Computed values

DD-PBE0 on HSE06 geometries predicts that Sc on Zr's site next to Sc on Zr's site in monoclinic ZrO2 (P21/c) (charge -1, spin 1/2, about C1 symmetry) (remark: this charge is never the stable one) has a net spin on all the O atoms of 1.03 electrons, a net spin on all the Sc atoms of -0.02 electrons and a net spin on all the Zr atoms of -0.02 electrons.